DFT results

Crystal & Case & Functional & Remark & Estimated kinetic energy remaining in the outward motion of Al once free of the surface, given a recoil of 7.078 eV [eV] & Estimated kinetic energy remaining in the outward motion of Al once free of the surface, given a recoil of 9.159 eV [eV] \\
\hline
(111)-oriented aluminum with 7.3 × 10¹⁴ oxygen atoms/cm² added to its bare surface & recoil ejection of Al from the surface, outward normal recoil of Al (8 Al-Al, 2 Al-O surface bonds, depth 0.70 Å below the top atom), cell area 0.83 nm², 0 K & r2SCAN molecular dynamics & not checked against measurements & 0.15 & 2.48 \\